compound & case & functional & remark & BE(Hf 4f7/2) relative to E$_{vac}$ of the surface prior to adsorption (single-line experimental calibration) [eV] \\
\hline
bare monoclinic HfO2(001) & surface Hf atom (bonded to 6 O; 0.8 Å below the adsorbate-free surface's top heavy atom) beside intact adsorbed CO, coverage 0.95 per nm² & HSE06 ΔSCF on r²SCAN+rVV10 geometries & its lab check passed, but had no case like this; the surface is metastable, as it has a lower form; its calibration, in a metal, may not carry over; a bond of the surface opens; less sure for a transition metal in a compound & 22.29 \\